Simulation summary

| compound | system | functional | remark | quadrupole coupling C_Q of ¹¹⁵In [MHz] |
|---|---|---|---|---|
| amorphous InGaZnO4 | In atom (bonded to 5 O; 3.24 Å from the defect) at interstitial H (charge -1; as a hydroxyl; nearest metals Ga at 2.3 Å, In at 2.8 Å, In at 2.9 Å, In at 3.2 Å and In at 3.3 Å) | LAK on r2SCAN geometries | such values missed their lab check, which had only other elements; a learned potential made the glass; it may ionize in a larger cell; metals trap two of the electrons, and in HSE06 such forms are almost never as stable as charge +1 | 149 |